Computed values

crystal, space group, case, theory, result
LuFe2CoC, #123, -, GGA-PBEsol, theoretical energy band gap 0.00 eV
Rh4AuMg3, #141, at 7.5 GPa, r²SCAN, theoretical energy band gap 0.00 eV
La2Mn2CSi2, #12, -, BEEF-vdW, density of states N(E) averaged over approximately E_F ± 0.2 eV 0.842 states/eV per atom
InAlPAs, #156, under uniaxial strain of +3% in the [1-100] direction, HSE, average lateral strain -0.730 %